* rhombohedral ordered LiTa₀.₅Nb₀.₅O₃ (space group R-3, no. 148): LDA (remark: doubtful: it includes the strain energy of another functional's geometry) alloy formation enthalpy from the R-3c parent compounds LiNbO₃ and LiTaO₃ -2.588 meV per atom